a-InGaZnO4, O atom (bonded to 2 In and 1 Zn; 2.80 Å from the defect) at interstitial H (charge -1; as H on metal; nearest metals Zn at 1.6 Å, Zn at 1.8 Å, Ga at 2.6 Å, Zn at 2.7 Å and In at 3.2 Å) by r²SCAN (remark: not checked against measurements; a learned potential made the glass; usually not the lowest form at this charge; without the cell's charged background, about 0.2 eV higher per unit of positive charge; with the core hole its sign may differ) => ΔE_B(O 1s, initial state) with respect to the pristine-film O average -0.41 eV, initial-state ΔBE(O 1s) vs. the same atom without the defect -0.16 eV